Computed values

Within RPA@r2SCAN, Zr4TiC4 [I4/m] is found to have a ΔHf of -0.89 eV per atom.
Sc4Pt2PdCu [R-3m] was studied in DFT (PBEsol), where its ΔHf equals -0.93 eV per atom.
Mg4SnO5 [I4] was studied in MACE-MPA-0 (machine-learned potential), where its ΔHf equals -2.36 eV per atom.
Within r2SCAN+rVV10, RuFeCoGa [F-43m] is found to have a ΔHf of -0.23 eV per atom.
Within r2SCAN meta-GGA, La6PAs5 [C2/m] is found to have a ΔHf of -1.85 eV per atom.
MgGeO3 [P4mm] was studied in r2SCAN meta-GGA (remark: doubtful: it includes the strain energy of another functional's geometry), where its ΔHf equals -2.04 eV per atom. Experiment gives MgGeO3 (phase not stated) a formation enthalpy of -1208.3 kJ/mol (298 K).
Ge3S5Te [P3m1] was studied in rev-vdW-DF2, where its ΔHf equals -0.26 eV per atom.
Ag4SiCO6 [Pm] was studied in r2SCAN meta-GGA, where its ΔHf equals -1.17 eV per atom.